DFT results

## cyclic CCHCHCHCH adsorbed on Al-terminated NiAl(100)
rev-vdW-DF2 results
net atoms-in-molecules (AIM) charge of the adsorbate: -1.55 e
work function shift on adsorption at 1 adsorbate per 1.0 nm²: -0.32 eV
highest adsorbate normal-mode frequency (harmonic approximation): 3122 cm⁻¹

## pristine silver (111) substrate, surface Ag atom (bonded to 9 Ag, and to Mo of the adsorbate; 0.1 Å below the adsorbate-free surface's top heavy atom) beside the adsorbed product of the step MoO2Cl2 → MoO2Cl* + Cl*, adsorbate coverage of 0.87 per nm²
r2SCAN+rVV10 results
remark: the product may have lower forms
min. Ag-Ag bond distance: 2.83 Å
length of the longest silver–silver bond: 2.94 Å
surface–adsorbate Ag–Mo bond length: 2.74 Å

## rutile TiO2 [#136], Y_Ti, charge 0, spin 1/2, about C1 symmetry, nucleus: Y with 6 O at 2.15 to 2.20 Å, part of the defect, 3.52 Å from the atom with the most spin
PBEsol on HSE06 geometries results
integrated spin magnetization in the atom's Voronoi volume: 0.000 electrons

## periodic bulk crystal of InF3 [R-3c], etch reaction InF3(s) + 3 Hacnac(g) → In(acnac)3(g) + 3 HF(g) (acnac = 4-iminopent-2-en-2-olate)
ωB97M-V//r2SCAN+rVV10 results
remark: only r2SCAN+rVV10 has a lab check's verdict
overall reaction energy, normalised to the number of atoms removed: 2.20 eV

## alpha-Al2O3 [R-3c], C on O's site next to Si on Al's site, charge +1, spin 1, about C1 symmetry, nucleus: O with 4 Al at 1.86 to 1.99 Å, 2.68 Å from the atom with the most spin
DFT-HSE06 results
¹⁷O HFC principal value Aii (lowest in magnitude): -8.66 MHz
¹⁷O HFC principal value Aii (second largest in magnitude): -8.71 MHz
largest-magnitude principal value of the ¹⁷O hyperfine tensor: -19.1 MHz
core-polarization contribution to the ¹⁷O isotropic hyperfine coupling constant: 2.45 MHz

## TaN [#187], Fe_N, chemical-potential range limited by precipitation of the pure elements or by vacancies forming spontaneously, without other compounds as competing phases
optB86b-vdW on r2SCAN geometries results
remark: not checked against measurements; may not be converged with the cell's size
heat of solution of bulk iron at the Ta-rich limit: 6.27 eV
heat of solution of bulk iron at the N-rich limit: 8.94 eV

## cubic Y2O3 [#206], Si_Y-N_O pair, charge -2, C1 symmetry, local vibrational mode: the highest of 3, mainly a stretch of Si-N
DFT-r2SCAN results
remark: its lab check passed, but had no case like this
ν_harm: 869 cm⁻¹
localised-mode wavenumber in the harmonic approximation for ¹⁵N rather than ¹⁴N on the defect's N site: 849 cm⁻¹
harmonic LVM frequency ω with ³⁰Si instead of ²⁸Si as the defect Si atom: 861 cm⁻¹

## pristine iridium (111) substrate, O atom (in C10H9Co2O4; bonded to C; O-C 1.14 Å; one of 2 alike) of reacted dicobalt hexacarbonyl tert-butylacetylene (split into C10H9Co2O4 (on Ir), 2 × CO (on Ir) and H (on Ir)), adsorbate coverage of 0.63 per nm²
r2SCAN on r2SCAN+rVV10 geometries results
remark: other products may be lower; a charge-transfer final state, so the main line may lie higher
final-state Bader charge of O, including the core-hole charge: -0.70 e
extra electrons in the adsorbate's Bader volumes with the core hole relative to the ground state (overestimate of charge transfer): 0.91

## third transition state in the aqueous cleavage of the Ge-Si bond of Ge(OH)2-Si on an edge of a ten-atom cage cut from silicon and capped with H, as on a (100) face, with Si elsewhere (a cluster model of SiGe) by HF, 3 further explicit waters, etchant at 1 mol/L, associative path; at this point: 2 H transfers
B3LYP-D4/C-PCM results
Ge–Si_LG distance (LG: leaving group): 4.168 Å
imaginary-mode frequency νi (magnitude): 1226 cm⁻¹

## GaN(10-10) with each surface Ga terminated by one F and each surface N by one H, etch step *NH + HI(g) → I (on 1 Ga) + *NH-H (HI splitting its H-I bond), cell area 0.99 nm²
rev-vdW-DF2//r2SCAN+rVV10 results
remark: not checked against measurements
intrinsic activation barrier (referenced to the adsorbed reactants): 1.96 eV
ΔE‡ measured from the separated reactants: 1.54 eV
energy barrier for the reverse reaction: 0.59 eV
overall barrier height (largest energy of any state relative to any preceding state): 1.96 eV

## O interstitial in amorphous InGaZnO4 (cooling rate 3 K/ps), average over sites
DD-PBE0 results
remark: a learned potential made the glass; not checked against measurements; it may sooner change its charge at most sites; a lower hop is often missed
lowest single-hop barrier (charge 0, the O-O bond passes to another pair of O): 1.39 eV

## pristine (111) facet of Rh, ordered monolayer of C6H6O (R-OH → RO* + ½ H2, R = phenyl), packing density 3.22 molecules/nm², 1 per supercell
optB88-vdW on rev-vdW-DF2 geometries results
remark: this kind of calculation missed its lab check; such changes were mostly too negative; noisy by about 0.05 eV
work-function modification Δϕ due to the coating: -1.19 eV

## amorphous In-Ga-Zn oxide (In:Ga:Zn = 2:3:1), Ga atom (bonded to 4 O; 2.79 Å from the defect) at an O vacancy holding one H (charge +1; as H on metal; the missing O was bonded to 1 In and 2 Ga; nearest metals Ga at 1.6 Å, In at 2.5 Å, Ga at 2.8 Å, Ga at 2.8 Å and In at 3.2 Å)
DFT-r2SCAN results
remark: such values missed their lab check; a learned potential made the glass; includes a lasting rearrangement of the glass; the sign means little, as η is near 1
⁷¹Ga quadrupole coupling constant (C_Q): -9.3 MHz
quadrupolar asymmetry parameter ηQ: 0.98

## free-standing ZrO2 slab (parent phase: antipolar orthorhombic Pbca, orientation: (210), cation layers: 8), H2O adsorbed on both surfaces at 3 per 74 Å² each, indexed to lattice parameters 10.1, 5.3 and 5.1 Å
LDA on r2SCAN+rVV10 geometries results
remark: not checked against measurements
energy with respect to the bulk monoclinic (P21/c) phase and isolated H2O at 0 K: 151.7 meV per cation
energy of the parent bulk crystal relative to the bulk monoclinic (P21/c) phase: 26.4 meV per cation

## Ti2CN [#141], Ni_Ti, ordered phase of the alloy
PBEsol on r2SCAN geometries results
remark: not checked against measurements
Ni impurity formation energy, referenced to bulk Ni and bulk Ti: 5.16 eV

## amorphous oxide of In and Zn in the atomic ratio 1:2, O atom (neighbours Zn at 2.04 Å (which has 4 O), Zn at 2.08 Å (4 O), In at 2.19 Å (4 O), In at 2.20 Å (6 O); 2.49 Å from the defect) at an O vacancy (charge +2; the missing O was bonded to 4 In; nearest metals In at 2.4 Å, In at 2.4 Å, In at 2.5 Å, In at 2.7 Å and Zn at 3.0 Å)
LAK with a full core hole on r2SCAN geometries results
remark: such values missed their lab check; a learned potential made the glass; the structure isn't a minimum in HSE06
defect-induced shift of the same atom's O K-edge onset: 0.17 eV
centre-of-gravity shift of the O K-edge absorption spectrum with respect to the same atom in the defect-free cell: -0.50 eV

## amorphous oxide of Ga and Zn in the atomic ratio 1:5, O atom (bonded to 4 Zn; 3.10 Å from the defect) at an O vacancy holding two H (charge +2; as one H on metal and a hydroxyl; the missing O was bonded to 4 Zn; nearest metals Zn at 1.9 Å, Zn at 1.9 Å, Zn at 2.3 Å, Zn at 2.9 Å and Zn at 3.1 Å)
HSE06 on r2SCAN geometries results
remark: such values missed their lab check; a learned potential made the glass
C_Q(¹⁷O): 2.89 MHz

## wurtzite GaN with Ca on 16.7% of the cation sites and Nb on 8.33% of the cation sites, stress-free, one quasi-random Ga36Ca8Nb4N48 cell, uniform polarization reversal through the layered hexagonal structure
HSE06 on r2SCAN+rVV10 geometries results
calculated band gap (at the transition state): 2.00 eV

## yttrium aluminum garnet (Y3Al5O12), Fe_Al, Wyckoff position 24d, coordinated by 4 O at an average distance of 1.77 Å
DD-RSH-CAM results
remark: this method missed its lab check on levels
E_ZPL (hole capture, initial charge -1): 5.64 eV
lattice relaxation energy for hole capture by the -1 charge state: 1.31 eV
avg. phonon energy (h⁺ capture at q = -1): 79 meV
lower-bound estimate of the Huang–Rhys parameter S for hole trapping in charge state -1: 16.6
classical barrier for nonradiative hole capture in charge state -1: 3.60 eV
vertical emission energy for radiative hole capture by the -1 state: 4.34 eV

## gas-phase ion-pair formation e⁻ + Rh(iPr-amd)(C2H4) → Rh(C2H4)⁺ + iPr-amd⁻ + e⁻, iPr-amd: N,N'-diisopropylacetamidinato
r2SCAN-D4//ωB97X-D3(BJ) results
remark: not checked against measurements
0 K thermochemical limit for the reaction: 8.62 eV

## rutile GeO2:Nb (P42/mnm) with Nb_Ge on 6.25% of Ge sites, 2.2×10²¹ cm⁻³, periodically doped with neutral impurities, r2SCAN cell parameters from before doping, excluding SOC
HSE06 on r2SCAN geometries results
remark: not checked against measurements
folding-corrected conduction band slope dE/dk relative to the undoped band's, at the energy one electron per dopant would fill up to: 0.93
spectral weight retained by the unfolded CB at the energy that one electron per dopant would fill it to: 80 %
site-projected CB weight on Nb (at the filling level for 1 electron/dopant): 6.6 %
replaced-atom character of the undoped conduction band at the energy corresponding to a filling of one electron per dopant: 3.4 %

## As at the Σ7 (21-30)[0001] symmetric tilt grain boundary in hcp Ru, one solute atom per 0.61 nm²
DFT-r2SCAN results
remark: not checked against measurements; the host has moments that may be an artifact
segregation energy to the free surface, referenced to a substitutional solute in bulk Ru, most favourable site on either fracture surface (negative favours segregation): -3.42 eV

## amorphous mixed oxide of indium, gallium and zinc in the atomic proportions 2:1:3, O atom (neighbours Zn at 1.94 Å (which has 5 O), Zn at 2.01 Å (4 O), In at 2.21 Å (6 O), In at 2.21 Å (5 O); 3.73 Å from the defect) at an O vacancy (charge 0; the missing O was bonded to 1 Ga and 3 Zn; nearest metals Ga at 1.6 Å, Zn at 1.7 Å, Zn at 1.9 Å, Zn at 2.4 Å and Zn at 3.4 Å)
r2SCAN ΔSCF results
remark: not checked against measurements; a learned potential made the glass
O 1s binding energy relative to the average for oxygen in the defect-free film: -0.18 eV

## non-crystalline HfSiO4, reaction Hf-O + H2S → Hf-SH + H-O of one molecule with one Hf-O bond, on average for 3 bonds taken as representative
rev-vdW-DF2 on r2SCAN+rVV10 geometries results
remark: barely checked against measurements; a learned potential made the glass; probably about 0.2 eV too low, to judge by coupled cluster on molecules; the search is unsure in glasses with a metal; many such bonds gave no path; at some sites the attacked bond doesn't fully break; at some sites it includes a lasting rearrangement of the glass
transition-state energy relative to the gas-phase molecule and pristine glass: 1.67 eV

## aminated (001) surface of monoclinic HfO2 with 3.8 bridging NH2 and 3.8 bridging OH groups per nm², surface Hf atom (bonded to 5 O, and to O of the adsorbate; 1.4 Å below the adsorbate-free surface's top heavy atom) beside reacted atomic O (turned into H2NO (with NH2 from the slab, on Hf)), adsorbate coverage of 0.95 per nm²
r2SCAN ΔSCF on r2SCAN+rVV10 geometries results
remark: its lab check passed, but had no case like this; the surface is metastable, as it has a lower form; its calibration, in a metal, may not carry over; other products may be lower; less sure for a transition metal in a compound
Hf 4f7/2 core-level binding energy (CLBE, from the surface's pre-adsorption vacuum level, aligned to one measured peak): 20.65 eV

## Ta2AlC [P63/mmc], Pt on Al's site
PBEsol on r2SCAN geometries results
remark: not checked against measurements
Pt impurity formation energy, referenced to bulk Pt and bulk Al: -0.25 eV

## H-modified W(110) (21.2 H nm⁻² added to the bare surface), recoil ejection of WH from the surface, outward normal recoil on the WH moiety as a whole, bridging ligands shared with neighbours included, surface coordination 10 W-W/3 W-H/1 H-W, W 1.21 Å down from the highest atom, 0.85 nm² surface cell, 0 K, 10.95 eV, one trajectory, ejecta defined as the kicked atoms with ligands still bound, less any that have separated
r2SCAN molecular dynamics results
restoring force on the departing fragment at 200.99 fs: 0.58 eV/Å
restoring force on the departing fragment at 295.12 fs: -0.82 eV/Å

## Al2O3-covered Al0.25Ga0.75N(0001), Al atom (bonded to 3 N at 1.85 to 1.88 Å; 2.0 Å from the defect's centre; 3.4 Å into the Al0.25Ga0.75N from the interface at the Ga face (0001) of Al0.25Ga0.75N) at an N vacancy (charge +1; 4.0 Å into the Al0.25Ga0.75N from the interface at the Ga face (0001) of Al0.25Ga0.75N) in a stack
HSE06 ΔSCF results
remark: atoms' shifts narrowly missed their lab check; one small model of the interface; the glass has partly ordered; the frozen core made Al's shifts 12% off in test molecules
Al 2p core-level shift relative to the same atom in the defect-free structure: 0.76 eV

## ordered In0.25Al0.75P [#215], Co_i, ordered phase of the alloy
DFT-r2SCAN results
nearest-neighbour Co–P distance, charge state +2: 2.33 Å
nearest-neighbour Co–P distance, charge state +1: 2.34 Å

## NbAs [#109], free-standing 2.95 nm thick (001) film, 20-atomic-layer asymmetric slab, ordered N adsorption on the Nb-terminated top side at 8.3 × 10¹⁴ atoms/cm², 300 K, conduction along the low-conductance in-plane <100> axis
PBEsol + non-self-consistent spin-orbit coupling on rescaled r2SCAN geometries results
remark: not checked against measurements
conductance per unit width in the ballistic limit: 7.47 G₀/nm
Sharvin conductance per unit area: 0.198 ×10¹⁵ S/m²
area-normalized ballistic conductance relative to bulk: 4.27
CRTA conductivity divided by the bulk value at identical τ: 3.77

## LiF(100), ligand transfer F* + BCl3 → Cl* + BFCl2, which hands Cl to a top Li atom (originally bonded to 5 F), 1.18 nm² supercell
r2SCAN+rVV10 results
remark: not checked against measurements
adsorption energy before reaction (negative if bound): -0.81 eV
energy of reaction between the separated reactants and the separated products: -0.31 eV
reaction energy with products still adsorbed, relative to the separated reactants: -0.62 eV
product desorption energy: 0.31 eV

## amorphous In-Ga oxide (In:Ga = 2:1), O atom (bonded to 1 In and 2 Ga at 1.83 to 2.19 Å), defect-free, quenched sample 3
HSE06 on r2SCAN geometries results
remark: such values missed their lab check; a learned potential made the glass
C_Q(¹⁷O): 6.43 MHz